Computed values

Within GGA-PBEsol, Hf4CdC3 (space group P63/mmc) is found to have a formation energy per atom of -0.85 eV per atom. CsRbCdFeH₆ (space group P3m1) was studied in GGA-PBEsol, where its formation energy per atom equals -0.20 eV per atom. Within optB88-vdW, PtSSe (space group I2₁2₁2₁) is found to have a formation energy per atom of 0.05 eV per atom. LaAlSe₃ (space group Pm3̄m) was studied in GGA-PBEsol, where its formation energy per atom equals -1.14 eV per atom. Within r²SCAN, In₄GeP₂Te (space group I4̄2m) is found to have a formation energy per atom of -0.28 eV per atom. C₇H₈O₂S (space group P1̄) was studied in rVV10, where its formation energy per atom equals -0.28 eV per atom. Within HSE, IrPt₂Cu₃ (space group Pmmm) is found to have a formation energy per atom of -0.06 eV per atom. Within optPBE-vdW, Cd₅Mg₃Se₆Te₂ (space group R3m) (remark: doubtful: it includes the strain energy of another functional's geometry) is found to have a formation energy per atom of -0.80 eV per atom. Ti₃Cu₂Ga₃ (space group P6̄2m) was studied in optB88-vdW (remark: doubtful: it includes the strain energy of another functional's geometry), where its formation energy per atom equals -0.27 eV per atom. Within MACE-MPA-0 (machine-learned potential), CsMnFeCl6 (space group P312) (remark: not the ground state) is found to have a formation energy per atom of -1.30 eV per atom. NiGeO₃ (space group R32) (R32 ordering, 88% unlike pairs) was studied in GGA-PBEsol (remark: not the ground state), where its formation energy per atom equals -1.25 eV per atom. Y₂Co₃RhB₄C₂ (space group C222) was studied in r²SCAN, where its formation energy per atom equals -0.51 eV per atom. Within MACE-MPA-0 (machine-learned potential), Au₃In (space group I4/mmm) is found to have a formation energy per atom of -0.12 eV per atom. VPtSe₂Te₂ (space group P3̄m1) was studied in r2SCAN+rVV10, where its formation energy per atom equals -0.44 eV per atom. Cd2PbSiSb4 (space group I-42m) was studied in GAM (remark: doubtful: it includes the strain energy of another functional's geometry), where its formation energy per atom equals 0.14 eV per atom. Within GGA-PBEsol, Li₃VSSe₃ (space group R3m) is found to have a formation energy per atom of -0.96 eV per atom. COTe (space group R3m) was studied in r²SCAN (remark: doubtful: it includes the strain energy of another functional's geometry), where its formation energy per atom equals -0.15 eV per atom. Fe4Ni2InGa (space group P-4m2) was studied in GGA-PBEsol, where its formation energy per atom equals -0.05 eV per atom. RuW₃Ni₂Cu₂Al₈ (space group Fmmm) was studied in HSE, where its formation energy per atom equals -0.25 eV per atom. Within r²SCAN, AlAuB₄ (space group P6/mmm) is found to have a formation energy per atom of 0.26 eV per atom. Sr₂LuNbO₆ (space group C2/m) was studied in MACE-MPA-0 (machine-learned potential), where its formation energy per atom equals -3.26 eV per atom. Within HSE, Rb₄ZrTiBi₄ (space group I222) is found to have a formation energy per atom of -0.41 eV per atom. Within vdW-DF3-opt1, Ti₂Si₂WC₅ (space group P3m1) is found to have a formation energy per atom of 0.03 eV per atom. ZrAlFe2Ir2Ga2 (space group P-4m2) was studied in r²SCAN, where its formation energy per atom equals -0.46 eV per atom.